Simulation summary

Q: What does LDA give for rhombohedral BaHfO₂(112̄0) (No. 160) (7.3 Å slab)?
A: The density of states within about 0.2 eV of the Fermi level is 0.639 states/eV per atom.